r2SCAN+rVV10 predicts that a polar o-phase (Pca21) Hf0.5Zr0.5O2 (001) film with 6 layers of metal ions and vacuum on both sides (polar along c, alternating Hf/Zr cation planes, 26 Å² surface cell with 2 O per face exchanged for 2 F each, faces named after the polarization direction as cut) (remark: not checked against measurements; the film left that phase as it relaxed, and what it became depends on the search; rough, as the bare film leaves this phase) has an E(products) − E(reactants) per O replaced by 2 F when the clean slab reacts with HF and liberates H2O of -2.754 eV. r2SCAN+rVV10 gives a polar o-phase (Pca21) HfO2 (011) film with 8 layers of metal ions and vacuum on both sides (polarization along c, fluorine substituted for oxygen 2:1 on both surfaces, 3 O replaced per surface per 37 Å² cell) (remark: not checked against measurements; includes the effect of the field from its faces' net charge; rough, as the bare film leaves this phase) an E(products) − E(reactants) per O replaced by 2 F when the clean slab reacts with HF and liberates H2O of -1.869 eV. one-shot HSE06 on r2SCAN+rVV10 orbitals and geometries gives a polar o-phase (Pca21) ZrO2 (011) film with 8 layers of metal ions and vacuum on both sides (polarization along c, 1 OH⁻ adsorbed on the positive surface and 1 H⁺ on the negative surface per 38 Å² cell) (remark: not checked against measurements; rough, as the bare film leaves this phase) a H2O adsorption energy per pair of charges placed on the faces, relative to the clean slab (negative if exothermic) of -0.577 eV.